DFT results

compound, system, method, remark, zero-point correction to the forward barrier (with hydrogen) [eV], zero-point correction to the forward barrier (with deuterium) [eV], zero-point correction to the reverse barrier (with hydrogen) [eV], zero-point correction to the reverse barrier (with deuterium) [eV], zero-point correction to the reaction energy (with hydrogen) [eV], zero-point correction to the reaction energy (with deuterium) [eV]
a Si dangling bond (backed by three O) near the interface of SiO2 on Si(001) (model 2), "2.6 Å into the amorphous SiO2 from interface 1, total charge 0, reaction: Si-H + H2O → Si-OH + H2", DFT (r2SCAN), one path at one site in one model; the products have a lower arrangement; only H's modes are counted; not checked against measurements, -0.140, -0.099, 0.065, 0.046, -0.205, -0.145
regular Si-O bond near the a-SiO2/a-InGaZnO4 interface, "0.1 Å into the amorphous InGaZnO4 from interface 2, total charge 0, reaction: Si-O + H2 → Si-H + H-O", DFT (r2SCAN), "one path at one site in one model; an end point may not be fully relaxed; more than one step, with one saddle converged; the path dips below its start; the path dips below its end; the products have a lower arrangement; only H's modes are counted, with one too many at the saddle; not checked against measurements", 0.010, 0.007, -0.145, -0.103, 0.155, 0.110
normal O site near the interface of an amorphous Al2O3 film on amorphous InGaZn4O7, "1.9 Å into the amorphous Al2O3 from interface 1, total charge +1, reaction: O-H → H on another O, sought towards the channel's middle", DFT (r2SCAN), one path at one site in one model; the products have a lower arrangement; only H's modes are counted; not checked against measurements, -0.120, -0.085, -0.116, -0.082, -0.004, -0.003
"N dangling bond bonded to three Ga, close to the interface of Si3N4 on polar Al0.25Ga0.75N faces", "0.9 Å into the Al0.25Ga0.75N from interface 2, the N face, (000-1), of Al0.25Ga0.75N against Si3N4, total charge +1, reaction: N-H + H on an anion → bare N + H2", DFT (r2SCAN), one path at one site in one model; the end is hardly a minimum; only H's modes are counted; not checked against measurements, -0.227, -0.161, -0.016, -0.011, -0.212, -0.150
O dangling bond (backed by one Si) near the interface of SiO2 on Si0.75Ge0.25(001) strained to Si, "5.3 Å into the amorphous SiO2 from interface 1, total charge 0, reaction: O-H → bare O + H on a nearby anion", DFT (r2SCAN), one path at one site in one model; only H's modes are counted; not checked against measurements, -0.088, -0.062, -0.092, -0.065, 0.005, 0.003
"near-interface C dangling bond with three Si back-bonds at SiO2 on both polar faces of 4H-SiC, in model 4", "0.8 Å into the 4H-SiC from interface 2, the C face, (000-1), of 4H-SiC against SiO2, total charge 0, reaction: C• + H2 → C-H + H", DFT (r2SCAN), one path at one site in one model; only H's modes are counted; the same calculation in HSE06 missed its lab check, -0.128, -0.090, -0.090, -0.064, -0.038, -0.027
"unsaturated Si bond on an Si atom bonded to one Ge, one O and one Si near the interface of HfO2/SiO2 on Si0.5Ge0.5(001) with the in-plane lattice constant of Si", "0.7 Å into the Si0.5Ge0.5 from interface 1, the upper (001) face of Si0.5Ge0.5 against SiO2, total charge 0, reaction: Si• + H2O → Si-OH + H", DFT (r2SCAN), "one path at one site in one model; the released atom ends up bonded, not free; the products have a lower arrangement; only H's modes are counted, with one too many at the saddle; not checked against measurements", 0.008, 0.006, 0.132, 0.093, -0.124, -0.088
oxygen vacancy (V_O) close to the interface between amorphous HfO2 and amorphous InGaZn4O7, "2.7 Å into the amorphous InGaZn4O7 from interface 1, total charge 0, reaction: the O vacancy + H2 → 2 H on its cations", DFT (r2SCAN), one path at one site in one model; may include a change elsewhere in the stack; a lower spin state wasn't relaxed; only H's modes are counted; not checked against measurements, -0.128, -0.090, -0.168, -0.119, 0.040, 0.028
near-interface Si dangling bond with one Ge and two Si back-bonds under HfO2/SiO2 on Si-strained Si0.75Ge0.25(001), "0.4 Å into the Si0.75Ge0.25 from interface 1, the upper (001) face of Si0.75Ge0.25 against SiO2, total charge 0, reaction: Si-H → bare Si + H on a nearby anion", DFT (r2SCAN), one path at one site in one model; only H's modes are counted; the same calculation in HSE06 missed its lab check, -0.072, -0.051, -0.177, -0.125, 0.105, 0.074
vacant N site near the junction of Si3N4 with the (001) surface of Si, "0.1 Å into the Si from interface 1, total charge +1, reaction: among the atoms of the N vacancy + H2, a step that breaks H-H and forms Si-H and Si-H", DFT (r2SCAN), one path at one site in one model; a more direct path may be much lower; only H's modes are counted; not checked against measurements, -0.035, -0.025, -0.065, -0.046, 0.031, 0.022
regular Zn-O bond near the a-HfO2/a-InGaZnO4 interface, "0.4 Å into the amorphous HfO2 from interface 1, total charge 0, reaction: Zn-O + H2O → Zn-OH + H-O", DFT (r2SCAN), one path at one site in one model; only H's modes are counted; not checked against measurements, -0.140, -0.099, -0.122, -0.087, -0.017, -0.012
oxygen vacancy (V_O) close to the interface between amorphous ZrO2 and amorphous SiO2, "2.7 Å into the amorphous ZrO2 from interface 1, total charge +1, reaction: H in the O vacancy → the vacancy + H on a nearby anion", DFT (r2SCAN), one path at one site in one model; the products have a lower arrangement; only H's modes are counted; not checked against measurements, 0.052, 0.037, -0.055, -0.039, 0.107, 0.076
•GeO_3 dangling-bond defect in the near-interface region of a nitrided GeO2/Ge(001) stack, "5.1 Å into the amorphous GeO2 from interface 1, total charge +1, reaction: Ge-H + H on an anion → bare Ge + H2", DFT (r2SCAN), "one path at one site in one model; a route with other bond changes is lower; a doubtful saddle; no saddle lies above both ends; more than one step, with one saddle converged; only H's modes are counted; not checked against measurements", -0.172, -0.121, 0.000, 0.000, -0.172, -0.121
O vacancy in the near-interface region of amorphous Al2O3 on (001)-oriented bixbyite In2O3, "7.2 Å into the bixbyite In2O3 from interface 2, total charge +1, reaction: H in the O vacancy → the vacancy + H on a nearby anion", DFT (r2SCAN), one path at one site in one model; may include a change elsewhere in the stack; an end point may not be fully relaxed; only H's modes are counted; not checked against measurements, -0.045, -0.032, -0.191, -0.135, 0.146, 0.104
regular In-O bond near the a-HfO2/a-In2O3 interface, "1.1 Å into the amorphous In2O3 from interface 2, total charge 0, reaction: In-O + H2 → In-H + H-O", DFT (r2SCAN), one path at one site in one model; an end point may not be fully relaxed; only H's modes are counted; not checked against measurements, -0.064, -0.045, -0.136, -0.096, 0.072, 0.051
"near-interface As dangling bond backed by Al, Ga and In (one each) in an Al2O3 on As-terminated In0.5Ga0.5As(001) stack", "1.1 Å into the In0.5Ga0.5As from interface 1, the upper As-terminated (001) face of In0.5Ga0.5As against Al2O3, total charge +1, reaction: As-H + H in a bond of the channel → bare As + H2", DFT (r2SCAN), one path at one site in one model; the bonds that change differ from those named; only H's modes are counted; not checked against measurements, -0.083, -0.059, -0.064, -0.045, -0.019, -0.013
near-interface N dangling bond with two Si back bonds for Si3N4 on polar-oriented GaN, "3.3 Å into the amorphous Si3N4 from interface 2, the N face, (000-1), of GaN against Si3N4, total charge 0, reaction: N-H → bare N + H on a nearby anion", DFT (r2SCAN), one path at one site in one model; the reactants have a lower arrangement; only H's modes are counted; not checked against measurements, -0.129, -0.091, -0.134, -0.095, 0.005, 0.004
oxygen vacancy (V_O) close to the interface between amorphous Al2O3 and amorphous InGaZnO4, "6.4 Å into the amorphous InGaZnO4 from interface 1, total charge +1, reaction: H in the O vacancy → the vacancy + H on a nearby anion", DFT (r2SCAN), one path at one site in one model; may include a change elsewhere in the stack; only H's modes are counted; not checked against measurements, -0.076, -0.054, -0.193, -0.137, 0.117, 0.083
Si dangling bond with back-bonds to two Si and one Ge near the interface between SiO2 and Si0.5Ge0.5(001) pseudomorphic to Si, "0.8 Å into the Si0.5Ge0.5 from interface 2, total charge 0, reaction: Si• + H2 → Si-H + H", DFT (r2SCAN), "one path at one site in one model; the released atom ends up bonded, not free; only H's modes are counted; the same calculation in HSE06 missed its lab check", -0.115, -0.081, -0.183, -0.129, 0.068, 0.048
Ge dangling bond back-bonded to three Ge atoms near the Al2O3/Ge(001) interface, "0.7 Å into the Ge from interface 1, the upper (001) face of Ge against Al2O3, total charge 0, reaction: among the atoms of Ge• + HF, a step that breaks Ge-Ge and O-H and forms Ge-H and Ge-O", DFT (r2SCAN), "one path at one site in one model; a more direct path may be much lower; the end is hardly a minimum; only H's modes are counted, with one too many at the saddle; not checked against measurements", -0.134, -0.095, -0.014, -0.010, -0.120, -0.085
O vacancy near the interface of Hf0.5Zr0.5O2/SiO2 on Si(001), "1.1 Å into the amorphous Hf0.5Zr0.5O2 from interface 2, the first interface of SiO2 with Hf0.5Zr0.5O2, total charge +1, reaction: H in the O vacancy → the vacancy + H on a nearby anion", DFT (r2SCAN), "one path at one site in one model; only H's modes are counted, with one too many at the saddle; not checked against measurements", 0.057, 0.040, -0.074, -0.053, 0.131, 0.093
O vacancy in the near-interface region of SiO2 on polar-face GaN, "0.7 Å into the amorphous SiO2 from interface 1, the Ga face, (0001), of GaN against SiO2, total charge 0, reaction: the O vacancy + H2 → 2 H on its cations", DFT (r2SCAN), one path at one site in one model; only H's modes are counted; not checked against measurements, -0.017, -0.012, -0.048, -0.034, 0.031, 0.022
In dangling bond (backed by two As and two O) near the interface of Al2O3 on In-terminated InAs(001), "1.0 Å into the InAs from interface 1, the upper cation-terminated (001) face of InAs against Al2O3, total charge 0, reaction: In• + H2 → In-H + H", DFT (r2SCAN), "one path at one site in one model; the released atom ends up bonded, not free; may include a change elsewhere in the stack; a carrier stays in the bands, so the reacting atoms have another charge; only H's modes are counted; not checked against measurements", -0.123, -0.087, -0.118, -0.084, -0.005, -0.003
an N vacancy near the interface of Al2O3 on GaN(0001), "1.5 Å into the GaN from interface 1, the Ga face, (0001), of GaN against Al2O3, total charge +2, reaction: H in the N vacancy → the vacancy + H on a nearby anion", DFT (r2SCAN), one path at one site in one model; only H's modes are counted; not checked against measurements, -0.032, -0.023, -0.190, -0.134, 0.158, 0.112
O vacancy near the interface of a-HfO2 on ML WS2, "1.1 Å into the amorphous HfO2 from interface 1, total charge +1, reaction: H in the O vacancy → the vacancy + H on a nearby anion", r²SCAN+rVV10, one path at one site in one model; a lower spin state wasn't relaxed; only H's modes are counted; not checked against measurements, -0.004, -0.003, -0.111, -0.078, 0.107, 0.075